Computed values

In2PAs (Cm)
functional: DFT (PBE)
volume: 28.0 Å³/atom

O8Si3Ti (No. 65), -2.4% equibiaxial strain in (100), other strain components zero
functional: DFT (LDA)
hole mass (harmonic mean over directions): 1.493 m_e

Ba2HfPbO6 (P4/mmm)
functional: AM05+U
remark: doubtful: the gap is so narrow that the bands may be inverted
mean electron mass: 0.16 m_e

ordered CdS0.6Se0.4 (No. 160)
functional: DFT (PBEsol)
mean electron mass: 0.08 m_e

ordered GeS0.75Se1.25 (No. 5), under biaxial strain of -2% in the (001) plane
functional: DFT (LDA)
volume: 23.4 Å³/atom

ordered Mg0.5Zn0.5O (No. 156), under biaxial strain of -2% in the (10-10) plane
functional: PBE+D3
energy relative to the unstrained cell: 4.446 meV/atom
mean in-plane stress, positive in tension: -2.726 GPa

tetragonal WO3 (P4/ncc), +3.6% biaxial strain in the (001) plane
functional: GLLB-SC
remark: doubtful
hole mass (harmonic mean over directions): 1.955 m_e

MgCd2Se3 (P21), -0.5% uniaxial strain along [010]
functional: PET-OMAD-S (machine-learned potential)
energy relative to the unstrained cell: 0.081 meV/atom
uniaxial stress, positive in tension: -0.184 GPa